Formula	Method	Remark	Site-to-site standard deviation of the oxygen vacancy filling energy (from ½Cl2, charge 0 → +1, E_F at the conduction band minimum) [eV]
Cl on O's site in amorphous In-Ga-Zn oxide (In:Ga:Zn = 3:1:1)	HISS	a learned potential made the glass; not checked against measurements	0.59